DFT results

| compound | case | method | remark | result |
|---|---|---|---|---|
| heavily yttrium-doped ZnO (P63mc, 2.78% of the zinc replaced, 1.2×10²¹ dopant atoms/cm³) | neutral dopants in a periodic supercell, undoped r2SCAN lattice parameters, without SOC | LAK on r2SCAN geometries | the same calculation in HSE06 missed its lab check | c-axis optical effective mass of the undoped host at the same electron density in the rigid-band approximation 0.458 m_e; basal-plane (⊥ c) electron conductivity mass of the pristine host under equivalent rigid-band n-type doping 0.475 m_e |
| R3m-phase InGaZnO4 doped on the Zn site at Si/(Si + Zn) = 11.1 at.% (1.4×10²¹ Si atoms/cm³) | Ga/Zn layer-ordered crystal, periodic neutral dopants, pristine r2SCAN cell, no SOC | TASK on r2SCAN geometries | the same calculation in HSE06 missed its lab check | c-axis optical effective mass of the undoped host at the same electron density in the rigid-band approximation 1.08 m_e; basal-plane (⊥ c) electron conductivity mass of the pristine host under equivalent rigid-band n-type doping 0.531 m_e |
| heavily zirconium-doped ZnO (P63mc, 6.25% of the zinc replaced, 2.6×10²¹ dopant atoms/cm³) | neutral dopants in a periodic supercell, undoped r2SCAN lattice parameters, without SOC | HSE06 on r2SCAN geometries | this method missed its lab check | c-axis optical effective mass of the undoped host at the same electron density in the rigid-band approximation 0.639 m_e; basal-plane (⊥ c) electron conductivity mass of the pristine host under equivalent rigid-band n-type doping 0.683 m_e |
| P6₃mc phase of GaN with 1.39% of its nitrogen atoms replaced by tellurium (6.1×10²⁰ cm⁻³) | neutral dopants in a periodic supercell, undoped r2SCAN lattice parameters, without SOC | LAK on r2SCAN geometries | the same calculation in HSE06 missed its lab check | c-axis optical effective mass of the undoped host at the same electron density in the rigid-band approximation 0.346 m_e; basal-plane (⊥ c) electron conductivity mass of the pristine host under equivalent rigid-band n-type doping 0.388 m_e |
| phosphorus-doped 2H-WS2 (P63/mmc) at a doping concentration of 2.3×10²¹ cm⁻³ (6.25% of S sites) | layered crystal in bulk form, neutral dopant superlattice, r2SCAN+rVV10 cell parameters of the undoped host, SOC excluded | TASK on r2SCAN+rVV10 geometries | the same calculation in HSE06 missed its lab check | optical mass for E ∥ c in the rigid-band model of the undoped crystal at matched hole density 1.17 m_e; conductivity effective mass perpendicular to c for the undoped host with rigid bands at the same hole concentration 0.724 m_e |
| R3m InGaZnO4 with Ge substituted for 6.25% of the In atoms (7.7×10²⁰ cm⁻³) | Ga/Zn layer-ordered crystal, periodic neutral dopants, pristine r2SCAN cell, no SOC | TASK on r2SCAN geometries | the same calculation in HSE06 missed its lab check | c-axis optical effective mass of the undoped host at the same electron density in the rigid-band approximation 0.414 m_e; basal-plane (⊥ c) electron conductivity mass of the pristine host under equivalent rigid-band n-type doping 0.396 m_e |
| heavily germanium-doped GaN (P63mc, 6.25% of the gallium replaced, 2.7×10²¹ dopant atoms/cm³) | neutral dopants in a periodic supercell, undoped r2SCAN lattice parameters, without SOC | HSE06 on r2SCAN geometries | this method missed its lab check | c-axis optical effective mass of the undoped host at the same electron density in the rigid-band approximation 0.567 m_e; basal-plane (⊥ c) electron conductivity mass of the pristine host under equivalent rigid-band n-type doping 0.639 m_e |
| heavily phosphorus-doped Si3Ge (P-4m2, doping concentration 7.5 × 10²⁰ cm⁻³, 6.25% of the Ge sublattice) | atomically ordered alloy, neutral dopants on a regular lattice, r2SCAN cell of the dopant-free crystal, SOC off | LAK on r2SCAN geometries | the same calculation in HSE06 missed its lab check | c-axis optical effective mass of the undoped host at the same electron density in the rigid-band approximation 0.439 m_e; basal-plane (⊥ c) electron conductivity mass of the pristine host under equivalent rigid-band n-type doping 0.465 m_e |